Simulation summary

Calculations on ZrW4Mo5 (space group P4/mmm) with vdW-DF3-opt2 (remark: doubtful: it includes the strain energy of another functional's geometry) yield a formation energy per atom of -0.03 eV per atom.
With PBEsol, we obtain for the (010) surface plane of B₂Ir₂Tb (space group Fddd) (9.2 Å slab) a work function of 4.58 eV.
Calculations on the (110) surface plane of CoTa₈ (space group I4/mmm) (6.8 Å slab) with PBEsol yield a surface energy per unit area of 2.80 J/m^2.
Calculations on a neutral H interstitial in Mg3HfNi4 (space group P4/mmm) (32-atom cell) with SOGGA yield a near-Fermi-level density of states (DOS, window half-width ≈ 0.4 eV) of 0.584 states/eV per atom.
Calculations on the (111) surface plane of vacancy-ordered double perovskite cesium hexabromohafnate (18.7 Å slab) with HSE06 yield an electron affinity (EA) of 2.50 eV.
Calculations on Cd replacing Al in AlMgRhZr (space group F4̄3m) (1 out of 8) with r2SCAN yield a ΔE_sub of 1.36 eV.
With r2SCAN, we obtain for Pb replacing Cr in Ca₂CrO₆Ta (space group C2/m) (1 out of 4) (remark: not the ground state) a unit-cell parameter a of 9.616 Å, a cell length b of 5.553 Å, a lattice parameter c of 5.544 Å, a mean distance between the dopant and its 6 nearest neighbours of 2.216 Å and a per-atom volume change ΔV/V_0 of 4.414 %.
With PBEsol, we obtain for a neutral native As interstitial in As₃Cd₂CsMg₂ (space group Pmmm) (32-atom simulation cell) (remark: doubtful) a total spin moment per cell of 0.333 μB and a highest spin magnetic moment among all atomic sites of 0.062 μB.
With r2SCAN, we obtain for Ag replacing Ni (next to 4 Co, 4 Fe and 4 Ni) in Co₂FeMnNi₄ (space group P4mm) (1 out of 16) a unit-cell parameter a of 3.523 Å, a lattice parameter c of 7.286 Å, a mean distance between the dopant and its 12 nearest neighbours of 2.572 Å and a per-atom volume change ΔV/V_0 of 1.952 %.
Calculations on CrIr₅ (space group P4/mmm) with EV93 yield a near-Fermi-level density of states (DOS, window half-width ≈ 0.2 eV) of 0.934 states/eV per atom.
Calculations on the (110) surface plane of AsBiSe (space group Pnma) (7.0 Å slab) with HSE06 yield a calculated band gap of 0.73 eV.
With PBEsol, we obtain for the (112̄0) surface plane of Ni₅Pd (space group P6̄m2) (7.6 Å slab) a near-Fermi-level density of states (DOS, window half-width ≈ 0.2 eV) of 1.645 states/eV per atom, a spin polarization near the Fermi level of -78.88 % and a highest spin magnetic moment among all atomic sites of 0.840 μB.